Computed values

| formula | case | functional | remark | bond length Cu-H [Å] | shortest bond length Cu-Cu [Å] | longest bond length Cu-Cu [Å] | bond length Cu-Si (to the adsorbate) [Å] |
|---|---|---|---|---|---|---|---|
| uncovered (111) face of copper | surface Cu atom (bonded to H and 9 Cu, and to Si of the adsorbate; 0.1 Å above the adsorbate-free surface's top heavy atom) beside intact adsorbed Si2H6, adsorbate coverage of 1.14 per nm² | r2SCAN+rVV10 | partly dissociated, with a bond stretched by over 18%; at best metastable, as a reacted form is lower | 1.81 | 2.47 | 2.66 | 2.42 |